Simulation summary

RbSnBr₃ [#62] / HSE06 / formation enthalpy: -1.3 eV atom⁻¹
MgCu2-type ScAl₂ / r2SCAN / formation enthalpy: -0.5 eV atom⁻¹ [expt.: formation enthalpy -141.6 kJ/mol (reaction calorimetry)]
V₂W₄O₁₇ [#1] / r2SCAN / formation enthalpy: -2.3 eV atom⁻¹
HfBe2C2 [P-3m1] / HSE06 / formation enthalpy: -0.5 eV atom⁻¹
Ti20Si5B32 [P-62m] / r2SCAN / formation enthalpy: -1.0 eV atom⁻¹
double perovskite NaSm₂IrO₆ / r2SCAN / formation enthalpy: -2.5 eV atom⁻¹
YTi₅Pt₅AuGe₆ [#25] / PBEsol / formation enthalpy: -0.8 eV atom⁻¹
AgAl(NH₃)F₄ [#4] / r2SCAN+rVV10 / formation enthalpy: -2.0 eV atom⁻¹
Hf24Os30Ga11 [I4/m] / r2SCAN / formation enthalpy: -0.6 eV atom⁻¹
Nb₃As₂S₂ [#194] / r2SCAN / formation enthalpy: -1.0 eV atom⁻¹
Ti2PS2 [R-3m] / r2SCAN / formation enthalpy: -1.4 eV atom⁻¹
YUO₄ [#70] / r2SCAN / formation enthalpy: -3.8 eV atom⁻¹
YRhAuSi [#63] / PBEsol / formation enthalpy: -1.0 eV atom⁻¹
Rb₁₄Si₄Te₃F₂₄ [#146] / r2SCAN / formation enthalpy: -3.0 eV atom⁻¹
KBaCu₃O₆ [#63] / r2SCAN+U / formation enthalpy: -1.3 eV atom⁻¹
BaSrAs [R-3m] / vdW-DF-cx / formation enthalpy: -0.9 eV atom⁻¹
CaCoGa₅ [#123] / r2SCAN / formation enthalpy: -0.3 eV atom⁻¹
GeS [#62] / r2SCAN+rVV10 / formation enthalpy: -0.3 eV atom⁻¹ [expt.: GeS (orthorhombic, Pnma): formation enthalpy -69 kJ/mol]
Pt₅Ge₂ [#15] / r2SCAN / formation enthalpy: -0.4 eV atom⁻¹
NiSbAsO₆ [#149] / HSE06 / formation enthalpy: -1.3 eV atom⁻¹
ZnO / HSE06 / formation enthalpy: -1.5 eV atom⁻¹ [expt.: formation enthalpy -350.46 kJ/mol (zincite, 298 K)]
Y₂HfN₂Se₂ [#142] / r2SCAN / formation enthalpy: -2.0 eV atom⁻¹
Ba₂CuGa [#194] / rev-vdW-DF2 / formation enthalpy: -0.3 eV atom⁻¹
ZnB₂O₄ [#82] / r2SCAN+rVV10 / formation enthalpy: -2.4 eV atom⁻¹